DFT results

Crystal, Case, Theory, Remark, Result
gas-phase ligand-exchange TS for AlH2(CH3) + SiH4 → AlH3 + SiH3CH3, singlet pathway, ωB97X-D3(BJ), -, r(Al–C) for the bond being broken 2.08 angstrom; Mayer bond index of the breaking Al···C bond 0.62; r(Si–H) for the bond being broken 1.69 angstrom; Mayer bond index of the breaking Si···H bond 0.44; length of the developing aluminum–hydrogen bond 1.66 angstrom; Mayer bond order (MBO) of the Al–H bond being formed 0.46
clean AlN(10-10) surface, "ordered monolayer of the carboxylic acid C7H5F9O2 (R-COOH → RCOO* + H*, R = 1H,1H,2H,2H-perfluorohexyl, H* on a surface anion)", r2SCAN+rVV10 on rev-vdW-DF2 geometries, "not checked against measurements; a small difference, which magnifies errors", energy change per molecule added on taking the packing density from 2.16 to 2.59 per nm² (negative if energy is released) -4.8 eV; energy change per molecule added on taking the packing density from 2.59 to 3.24 per nm² (negative if energy is released) -5.7 eV
reaction Ni(tmeda)Cl2(g) + SiH(CH3)3(g) → Ni(s) + SiCl2(g) + 7/2 C2H2(g) + 2 HCN(g) + 17/2 H2(g), tmeda: tetramethylethylenediamine, optB88-vdW//rev-vdW-DF2, "this method missed its lab check, putting depositions too far uphill", "reaction energy (electronic) 15.89 eV; reaction free energy ΔG(T = 200 °C, pi = 1 bar for each gas) 4.79 eV; reaction free energy ΔG(T = 300 °C, pi = 1 bar for each gas) 2.94 eV; reaction free energy ΔG(T = 400 °C, pi = 1 bar for each gas) 1.06 eV"
reaction AlH3(N(CH3)3)* → AlH2(N(CH3)3)* + H* on Al-terminated γ-TiAl(110) precovered with 3.7 N(CH3)2 per nm², surface cell area 1.37 nm², harmonic transition-state theory on optB88-vdW//rev-vdW-DF2, "the same calculation in rev-vdW-DF2 missed its lab check on clean surfaces' barriers; the layer rearranges into a higher form than its reference, and a lower one may exist; an adsorbed state may be short-lived; may be too fast, as any rise to the separated fragments isn't counted", log₁₀ of the forward rate constant kf (s⁻¹) at 200 °C 12.9; log₁₀ of the forward rate constant kf (s⁻¹) at 300 °C 12.9; log₁₀ of the forward rate constant kf (s⁻¹) at 400 °C 13.0